Calculated properties

We ran r²SCAN on Pd₂AgSn (P4/mmm, no. 123) and found that its average DOS within approximately ±0.2 eV of the Fermi level is 0.432 states/eV per atom.

We ran r²SCAN on LaAlPAs (Cm, no. 8) and found that its average electron effective mass is 0.39 m_e.